DFT results

NbS2H [R3m], sheet, 2 layers by r2SCAN+D3(BJ) → ionization potential (IP) 6.48 eV
TaTi₂O₆(112̄0) surface [#162], film thickness 9.9 Å by DFT-HSE06 → ionization potential (IP) 5.00 eV
Ba₂OHI(1 0 0) surface [#12], film thickness 6.1 Å by DFT (LDA) → ionization potential (IP) 5.17 eV
CaLa2ZrO6 [R-3], (11-20) surface, 11.9 Å film by r2SCAN+D3(BJ)-ATM+SOC → ionization potential (IP) 5.50 eV
CaHfN₂(112̄0) surface [#166], film thickness 11.4 Å by WC → ionization potential (IP) 2.71 eV
NiRe₂O₈ [#164], 2D slab, 2-layer stack by LAK → ionization potential (IP) 8.19 eV
In5NP3As [R3m], (11-20) surface, 6.1 Å film by DFT-r2SCAN → ionization potential (IP) 5.21 eV
GaBNP [C2/m], sheet, 3 layers by r2SCAN+D3(BJ) → ionization potential (IP) 5.54 eV